First-principles data

Task: estimate the r2SCAN+U result for Pb2V3O9 (space group Cc) (gap: own, wavelength: 589, thickness: 100).
Answer: calculated offset of the absorption edge above E_g 0.78 eV, calculated Kane energy E_P of the lowest direct interband transition 0.00 eV, index of refraction at 589 nm 2.56 and Δn at 589 nm 0.086